{"compound": "substitutional Mg on an Ga site near the amorphous Al2O3/amorphous InGaZnO4 interface", "system": "a-InGaZnO4 side of interface 1, d = 2.3 Å", "method": "TASK", "remark": "one site in one model; the glass itself may hold the carrier; includes a wider rearrangement of the stack; the same calculation in HSE06 missed its lab check", "(+1/-1) charge transition level above the a-InGaZnO4 VBM [eV]": 0.32}
{"compound": "an O vacancy with added 2 Cl near the interface of amorphous SiO2 on amorphous InGaZnO4 (model 2)", "system": "1.2 Å into the amorphous InGaZnO4 from interface 1", "method": "r²SCAN", "remark": "one site in one model; includes a wider rearrangement of the stack; the same calculation in HSE06 missed its lab check", "(+2/0) charge transition level above the a-InGaZnO4 VBM [eV]": 0.44}
{"compound": "O monovacancy next to 2 Y substituted for 2 Hf near the interface of amorphous InGaZnO4 capped with amorphous HfO2", "system": "a-HfO2 side of interface 1, d = 0.0 Å", "method": "HSE06", "remark": "one site in one model; one charge is only metastable; a nearby site is lower; a lower state of another sort isn't counted; includes a wider rearrangement of the stack; this method missed its lab check", "(0/-1) charge transition level above the a-InGaZnO4 VBM [eV]": 4.64, "(0/-2) charge transition level above the a-InGaZnO4 VBM [eV]": 3.59}